compound & space group & case & functional & remark & result \\
\hline
a (001) superlattice of perovskite BaTiO3 and CaTiO3 & - & 1 and 1 cation planes in turn, stress-free, space group Pmm2 & DD-PBE0 on r2SCAN+rVV10 geometries & not checked against measurements & calculated band gap 3.54 eV \\
a-InGaZnO (In:Ga:Zn = 2:1:2) & - & O atom (bonded to 1 In, 1 Ga and 2 Zn; 2.95 Å from the defect) at an O vacancy holding one H (charge +1; as H on metal; the missing O was bonded to 2 Ga and 1 Zn; nearest metals Ga at 1.7 Å, Zn at 2.1 Å, Ga at 2.8 Å, Zn at 2.9 Å and In at 3.4 Å) & DFT (r2SCAN) & such values missed their lab check; a learned potential made the glass; includes a lasting rearrangement of the glass; the sign means little, as η is near 1 & quadrupole coupling C_Q of ¹⁷O 2.35 MHz; field-gradient asymmetry η 0.95 \\
gaseous Co(acac)(CO) & - & name: (acetylacetonato)(carbonyl)cobalt & r2SCAN-D4//ωB97X-D3(BJ) & not checked against measurements & vertical ionization energy 7.76 eV; adiabatic ionization energy 7.34 eV; anion vertical detachment energy 1.37 eV \\
F-terminated m-HfO2(-111) (18.3 F nm⁻²) & - & F atom (bonded to Mo; F-Mo 1.82 Å; one of 4 alike) of intact adsorbed MoF6, at a coverage of 0.76/nm² & PBEsol ΔSCF on r2SCAN+rVV10 geometries & its lab check passed, but had no case like this; the surface is metastable, as it has a lower form; a bond of the surface opens; less sure, as electrons probably drifted into a level that the hole pulls down & core-level F 1s binding energy (from the vacuum level of the adsorbate-free surface, calibrated to one measured line) 692.95 eV \\
hexagonal VN & P-6m2, #187 & diffusion of interstitial palladium & RPBE on r2SCAN geometries & not checked against measurements & migration barrier (in all three dimensions) 0.98 eV; solution energy at the highest saddle (against bulk Pd) 13.47 eV; energy of the true interstitial above the lowest form, where it takes a host atom's site 0.36 eV; migration barrier as a true interstitial, never resting on a host atom's site 1.52 eV \\
α-cristobalite SiO2(101) with 4.9 single silanols per nm² & - & reaction O-H* + InMe2(dmp) → O-InMe(dmp)* + CH4 (first ligand exchange; dmp = 3-dimethylaminopropyl), 1.63 nm² cell & HSE06-D3(BJ)//r2SCAN+rVV10 & - & calculated gap of the thin slab with its surface states (before the step) 7.75 eV; highest occupied level of the slab (before the step, relative to vacuum) -9.20 eV; lowest unoccupied level of the slab (before the step, relative to vacuum) -1.44 eV; calculated gap of the thin slab with its surface states (at the transition state) 5.36 eV; calculated gap of the thin slab with its surface states (after the step, with any gaseous product gone) 5.64 eV; highest occupied level of the slab (after the step, with any gaseous product gone, relative to vacuum) -6.44 eV \\
cubic InAl3P4 & P-43m, #215 & germanium dopant on a phosphorus site (Ge(P)), ordered alloy, under the most favorable growth conditions for the defect, Δμ_Ge = 0 eV and Δμ_P = -0.76 eV relative to the elemental phases & r2SCAN with HSE06 band edges & not checked against measurements & formation energy with Fermi level at valence band top (charge +3) 1.78 eV; formation energy with Fermi level at valence band top (charge +2) 1.50 eV; formation energy with Fermi level at valence band top (charge +1) 1.41 eV; formation energy with Fermi level at valence band top (charge 0) 1.69 eV; formation energy with Fermi level at valence band top (charge -1) 2.54 eV; formation energy with Fermi level in mid gap 1.34 eV \\
c-boron nitride & - & substitutional Cu impurity at the B site, charge -1, spin 1/2, about Cs symmetry, nucleus: N with 3 B at 1.49 to 1.51 Å and 1 Cu at 1.81 Å, 1.81 Å from the atom with the most spin & hybrid DFT (HSE06) & - & net p spin on the atom (in its PAW sphere) 0.067 electrons \\
LaAlO3 (amorphous) & - & one H2 molecule, at one cell's bottleneck, in a ring of 1 Al, 3 La and 4 O atoms, centred 1.83 Å from the nearest atom of the undisturbed glass, closest contact H to O 1.89 Å & rev-vdW-DF2 on r2SCAN+rVV10 geometries & not checked against measurements; a learned potential made the glass; for the intact gas, which may also react with the glass; a lower path may be missing; a structure isn't fully relaxed & barrier to diffusion (highest point of the easiest path through the glass, relative to the lowest site) 1.36 eV \\
RP-phase Sr4Ti3O10 with 4 Ba_Sr per 2 f.u. & - & lowest arrangement found, stress-free, space group Fmm2, the ideal Ruddlesden-Popper cell's axes a ≤ b, single domain at 0 K and fixed strain & r2SCAN+rVV10 with PBEsol's Born charges and ε∞ & this method missed its lab check; functionals disagree over twofold along one direction; functionals disagree on whether it's polar; the cell is polar, so this may be a frozen ferroelectric's response & lowest principal static permittivity 46.9; middle principal static permittivity 149; highest principal static permittivity 230 \\
Si–H bond-breaking reaction of the model silicon cluster Si(SiH3)3-H with water in the aqueous phase & - & alternative associative route rather than the lowest found, in neat water with 6 additional explicit waters & PBE0-D3(BJ)/SMD//B3LYP-D4 & this method missed its lab check & Gibbs energy barrier at 25 °C (largest rise from the reactants or any minimum reached first) 133.4 kJ/mol \\
rhombohedral ZnInGaO4 & R3m, #160 & vanadium dopant on a zinc site, ordered structure, charge state +1, 2 unpaired electrons, free-carrier scattering neglected, defect concentration 1 × 10²⁰ cm⁻³ & HSE06 (partly with r2SCAN force constants) + T-matrix and Boltzmann transport & the same calculation in r2SCAN missed its lab check on dopants that give free carriers; leaves out scattering by the defect's spin or reorientation; the real, disordered material conducts heat much less well & mean phonon-defect scattering rate from the mass change alone (0.5 THz) 0.00024 ns⁻¹; mean phonon-defect scattering rate from the mass change alone (1 THz) 0.0041 ns⁻¹; mean phonon-defect scattering rate from the mass change alone (1.5 THz) 0.024 ns⁻¹; mean phonon-defect scattering rate from the mass change alone (2 THz) 0.087 ns⁻¹; mean phonon-defect scattering rate from the mass change alone (3 THz) 1.0 ns⁻¹; mean phonon-defect scattering rate from the mass change alone (4 THz) 4.5 ns⁻¹ \\